First-principles data

According to GGA-PBE, a neutral vacancy on the O sublattice in cubic CoAl2O4 (cobalt aluminate) [#227] (56 atoms per supercell) has a net spin moment of the cell of 0.003 μB and a largest spin moment on one atom of 2.528 μB. At the HSEsol level, a N atom occupying an O lattice site (next to 1 Mg and 4 Zn) in trigonal Mg2ZnO3 [#164] (4.17% N-doped) shows a calculated widest gap near the Fermi level of 1.668 eV, a calculated gap between filled and empty levels of 1.565 eV, a net spin moment of the cell of 1 μB and a largest spin moment on one atom of 0.490 μB. According to GGA-PBEsol, an atomically thin sheet of Zn3Pb2SiCl18 has a hole mass (harmonic mean over directions) of 3.357 m_e. According to r²SCAN, the (0 1 0) facet of monoclinic AgAlSSe [#9] (4.1 Å thick film) has an electron affinity of 3.39 eV. At the SevenNet-0 (machine-learned potential) level, an Al atom occupying a Ge lattice site (site 6 of 9) in trigonal Ge3Si [#156] (1 of 27 replaced) shows a substitution energy of 0.24 eV. At the r²SCAN level, a sheet of NbSeSI2 shows an electron affinity of 3.78 eV. According to SCAN, an In atom occupying an Al lattice site in cubic MoRu2Al [#225] (1 of 8 replaced) (remark: doubtful: it includes the strain energy of another functional's geometry) has a substitution energy of 2.26 eV. At the PBE+D3(BJ) level, the (10-11) facet of rhombohedral GaAlO3 [#148] (8.1 Å thick film) shows an ionization potential of 7.20 eV. According to GGA-PBEsol, the (1 0 0) facet of tetragonal MoGeSi [#107] (8.1 Å thick film) has a density of states within about 0.2 eV of the Fermi level of 0.638 states/eV per atom. At the GGA-PBE level, a Zr atom occupying a Ta lattice site in rhombohedral Hf2TaWC3 [#160] (1 of 4 replaced) shows a lattice constant a of 3.202 Å, a lattice constant c of 30.84 Å, a mean distance from the doped site to its 6 nearest neighbours of 2.294 Å and a change in volume per atom of 1.147 %. At the r²SCAN+D3(BJ) level, an atomically thin sheet of trigonal TiSSe [#156] (5L) (remark: doubtful) shows a work function of 5.56 eV. According to LDA, a neutral vacancy on the Mo sublattice (13-fold site) in monoclinic V2Mo8Ge3Si3 [#5] (32 atoms per supercell) has a density of states within about 0.4 eV of the Fermi level of 0.666 states/eV per atom.